## Cu2SnSeS2 [Cc]
HSE06 results
calculated band gap: 0.74 eV

## scandium zinc oxide (Sc3ZnO) [Pm-3m], (110) slab
r2SCAN results
WF: 2.79 eV

## cesium uranium fluoride (Cs2UF7) [P21/c], (100) slab
r2SCAN+rVV10 results
E_surf: 0.21 J m-2

## Nb5Se2 [I4/mmm]
r2SCAN+rVV10 results
atomic volume: 18.9 Å³ per atom

## LuYO2(O2) [P3m1]
r2SCAN+rVV10 results
atomic volume: 13.2 Å³ per atom

## hexagonal titanium diboride
RPA on RPBE's orbitals, for r2SCAN's lowest face results
γ_RPA: 3.45 J m-2

## strontium magnesium oxide (SrMg2O3) [Immm], interstitial Ag atom (Ag_i)
the study of a defect (r2SCAN, against HSE06's band edges, with one trapped carrier's self-interaction removed) results
ΔE_f of the defect at midgap under optimal growth conditions for its formation: 4.20 eV
ΔE_f of the interstitial (E_F at mid-gap, μ of the pure element): 4.20 eV

## zirconium titanium nitride (ZrTi2N) [Cmcm], non-spin-polarized
r2SCAN results
calculated band gap: 0.00 eV